Within r2SCAN ΔSCF, an aluminum–silicon defect pair (Al_Y–Si_Y) in cubic yttrium sesquioxide (No. 206) (charge +1, on the Y site with 6 O at 2.28 Å and the Y site with 6 O at 2.25 to 2.33 Å, atom: O with 1 Si at 1.66 Å and 2 Y at 2.42 to 2.47 Å, 1.7 Å from the defect) (remark: such values missed their lab check) is found to have an O 1s XPS chemical shift relative to the defect-free host of 0.80 eV, an initial-state contribution to the O 1s core-level shift relative to the perfect crystal of 0.42 eV and a final-state term of the O 1s CLS (referenced to the defect-free bulk) of 0.38 eV.

An O atom (in CH3O3S; bonded to S, and to Ti of the surface; one of 2 alike) of the adsorbed product of the step OH* + MeSO3H → O3SMe* + H2O on hydroxylated anatase TiO2(001), with 4.7 terminal OH per nm² (coverage 0.78 per nm²) was studied in HSE06 ΔSCF on r2SCAN+rVV10 geometries (remark: not checked against measurements; the real surface's full reconstruction is left out; the product may have lower forms), where its O 1s core-electron binding energy (CEBE) shift referenced to O attached to S in an isolated CH3SO3H molecule equals -0.53 eV.

Ge on Ga's site next to interstitial H in β-Ga2O3 (C2/m) (charge 0, on the Ga site with 4 O at 1.84 to 1.87 Å, atom: O with 3 Ga at 1.85 to 1.95 Å, 2.3 Å from the defect) was studied in PBEsol ΔSCF on r2SCAN geometries (remark: such values missed their lab check), where its O 1s core-level shift relative to the same site in the perfect crystal equals -0.20 eV and its O 1s XPS chemical shift vs. the mean of all oxygen sites in the defect-free crystal equals -0.42 eV.

Within HSE06 ΔSCF, an O atom (bonded to 2 Si at 1.63 to 1.65 Å with an angle of 166°; 4.7 Å from the defect's centre; 2.6 Å into the amorphous SiO2 from the Si/SiO2 interface at the channel's lower face) at an O vacancy (charge 0; 0.9 Å into the amorphous Hf0.5Zr0.5O2 from the SiO2/Hf0.5Zr0.5O2 interface nearest the channel's lower face) in a stack of Hf0.5Zr0.5O2 on Si(001) with an interfacial SiO2 layer (remark: atoms' shifts narrowly missed their lab check; one small model of the interface) is found to have an O 1s chemical shift relative to the same atom in the absence of the defect of -0.22 eV.

Within r2SCAN ΔSCF on r2SCAN+rVV10 geometries, an O atom (in C5MoO5; bonded to C and Mo) of reacted Mo(CO)6 (split into C5MoO5 (on Ni) and CO (on Ni)) on bare Ni(111) (coverage 1.20 per nm²) (remark: not checked against measurements; other products may be lower) is found to have an O 1s XPS chemical shift (work function of the adsorbate-free surface added) from O bound to C in gas-phase molybdenum hexacarbonyl of -3.78 eV, an initial-state part of the O 1s shift (relative to O bonded to C in gaseous hexacarbonylmolybdenum, after adding the adsorbate-free surface's work function) of -0.89 eV and a final-state (screening) part of the O 1s shift (relative to O bonded to C in gaseous hexacarbonylmolybdenum, after adding the adsorbate-free surface's work function) of -2.89 eV.

Within HSE06 ΔSCF on r2SCAN geometries, an O atom (neighbours In at 2.05 Å (which has 5 O), In at 2.08 Å (5 O), In at 2.09 Å (5 O)) in amorphous In-Zn-O with In:Zn = 5:1 (pristine, quenched model 4) (remark: not checked against measurements; a learned potential made the glass) is found to have a ΔBE(O 1s) relative to the O mean in the defect-free film of 0.26 eV.

Within r2SCAN ΔSCF on HSE06 geometries, an O atom (bonded to 3 Al at 1.73 to 1.96 Å; 5.4 Å into the amorphous Al2O3 from the interface) in a stack of amorphous Al2O3 on amorphous InGaZn4O7 (remark: atoms' shifts narrowly missed their lab check; one small model of the interface) is found to have an O 1s core-level shift with respect to the mean binding energy in the a-Al2O3 interior of 0.08 eV.

Within HSE06 ΔSCF on r2SCAN geometries, an O atom (neighbours Zn at 1.94 Å (which has 4 O), Zn at 1.96 Å (3 O), In at 2.26 Å (5 O), In at 2.32 Å (6 O); 2.61 Å from the defect) at an O vacancy holding one H (charge +1; as H on metal; the missing O was bonded to 4 Zn; nearest metals Zn at 1.9 Å, Zn at 1.9 Å, Zn at 2.0 Å, Zn at 2.5 Å and Zn at 3.5 Å) in amorphous In-Zn-O with In:Zn = 1:2 (remark: not checked against measurements; a learned potential made the glass; without the cell's charged background, about 0.2 eV higher per unit of positive charge) is found to have a ΔBE(O 1s) relative to the O mean in the defect-free film of 0.20 eV.

An O atom (bonded to H and C) of intact adsorbed tBuCOOH on pristine Co(0001) (adsorbate coverage of 1.19 per nm²) was studied in RPBE ΔSCF on r2SCAN+rVV10 geometries (remark: not checked against measurements), where its core-level O 1s binding-energy shift (relative to O bonded to H and C in gaseous tBuCOOH, after adding the adsorbate-free surface's work function) equals -1.41 eV.

Within r2SCAN ΔSCF on r2SCAN+rVV10 geometries, an O atom (bonded to N and 2 Hf of the surface) of reacted atomic O (turned into H2NO (with NH2 from the slab, on Hf)) on amine-functionalized monoclinic HfO2(001) bearing 3.8 bridging NH2 and 3.8 bridging OH groups per square nanometer (adsorbate coverage of 0.95 per nm²) (remark: not checked against measurements; the surface is metastable, as it has a lower form; other products may be lower) is found to have a XPS chemical shift of O 1s vs. O bonded to 2 H in H2O(g) of -3.59 eV, an initial-state contribution to the oxygen 1s chemical shift from oxygen with 2 bonded hydrogen neighbours in H2O vapour of -0.05 eV and an O 1s BE shift due to final-state effects, referenced to O with 2 bonded H neighbors in H2O vapor of -3.54 eV.

An O atom (neighbours Zn at 1.94 Å (which has 4 O), In at 2.05 Å (4 O), In at 2.10 Å (5 O); 3.28 Å from the defect) at an O vacancy holding one H (charge +1; as H on metal; the missing O was bonded to 1 In and 2 Zn; nearest metals Zn at 1.9 Å, In at 1.9 Å, Zn at 2.4 Å, In at 3.4 Å and In at 3.5 Å) in amorphous In-Zn-O with In:Zn = 2:1 was studied in HSE06 ΔSCF on r2SCAN geometries (remark: not checked against measurements; a learned potential made the glass; without the cell's charged background, about 0.2 eV higher per unit of positive charge), where its ΔBE(O 1s) relative to the O mean in the defect-free film equals -0.17 eV.

An O atom (bonded to 1 N at 1.50 Å and 2 Si at 1.71 to 1.77 Å; bonded to the added N; 1.4 Å into the amorphous SiO2 from the interface) at an O vacancy with added N (charge +1; 1.6 Å into the amorphous SiO2 from the interface) in a stack of amorphous SiO2 on amorphous InGaZnO4 (model 2) was studied in HSE06 ΔSCF (remark: atoms' shifts narrowly missed their lab check; one small model of the interface; includes this model's interface dipole), where its O 1s binding energy shift relative to the average inside the defect-free amorphous InGaZnO4 equals 4.17 eV.